KSbS2 (0 0 1) in C2/c, S termination above KSb, from the bulk band edges
functional: hybrid DFT (HSE06)
E_vac − E_VBM: 5.10 eV